Computed values

Calculations on an O atom (bonded to 2 In, 1 Ga and 1 Zn; 2.27 Å from the defect) at interstitial H (charge +1; as a hydroxyl; nearest metals Ga at 2.3 Å, Zn at 2.4 Å, Ga at 2.5 Å, Ga at 2.9 Å and In at 3.3 Å) in amorphous In-Ga-Zn oxide (In:Ga:Zn = 2:1:2) with r2SCAN meta-GGA (remark: such values missed their lab check; a learned potential made the glass; includes a lasting rearrangement of the glass) yield an oxygen-17 quadrupolar coupling C_Q of -2.35 MHz and a quadrupolar asymmetry parameter ηQ of 0.41.
With r2SCAN with semicore states, we obtain for an O atom (bonded to 2 In and 1 Ga at 1.79 to 2.21 Å) in a-InGaZnO (In:Ga:Zn = 2:2:1) (defect-free, quenched sample 5) (remark: such values missed their lab check; a learned potential made the glass) an oxygen-17 quadrupolar coupling C_Q of 4.04 MHz.